Computed values

Pb5SnSSe5 (P1), Sb substituting for Pb (site 4 of 5), 1 in 15 / hybrid DFT (HSE06) / calculated max. energy gap near EF 0.518 eV / calculated highest occupied to lowest unoccupied eigenvalue gap 0.000 eV
CaP2O4H4 (C2/c), F substituting for O (2-fold site), 1 in 16 / HSE06+D3(BJ) / calculated max. energy gap near EF 3.105 eV / calculated highest occupied to lowest unoccupied eigenvalue gap 2.720 eV / cell spin magnetic moment 1 μ_B / maximum site-projected spin moment 0.099 μ_B